Simulation summary

Crystal & Case & Theory & Remark & Shortest adsorbate–surface O–Hf distance [angstrom] & Shortest adsorbate–surface S–O distance [angstrom] & Length of the shortest O-H···O H-bond, measured from the surface H atom to the acceptor [angstrom] & Maximum change in S–O bond length upon adsorption [angstrom] \\
\hline
SO2 adsorbed on amorphous HfO2 with 6.7 OH per nm² & coverage 0.84 per nm², intact & r²SCAN+rVV10 & distant slab atoms move, so it may depend on the cell's size; one small patch, and a learned potential made the glass & 2.20 & 1.68 & 1.76 & 0.095 \\